Q: What does rev-vdW-DF2 give for the reaction SiOC(CH3)(CHC(CH3)(O))* → acac* + Si* on Si-terminated PtSi(011) (axes b < a < c) (acac: acetylacetonate) (remark: the barrier may be too low, as DFT didn't follow the whole path; a much lower path may exist)?
A: The stretched O-Si bond length in the TS geometry (bond breaking) is 2.19 Å, the absolute value of the transition-state imaginary frequency, frozen slab is 112 cm^-1, the transition-state net Bader charge of the adsorbate is -0.52 e and the ZPE difference between transition state and initial state is -0.08 eV.

Q: What does rev-vdW-DF2 give for the elementary step SiCl2OCH3* + * → CH3O* + SiCl2* on Si-terminated TaSi2(10-12)?
A: The stretched O-Si bond length in the TS geometry (bond breaking) is 2.84 Å, the absolute value of the transition-state imaginary frequency, frozen slab is 89 cm^-1, the transition-state net Bader charge of the adsorbate is -0.95 e and the ZPE difference between transition state and initial state is -0.03 eV.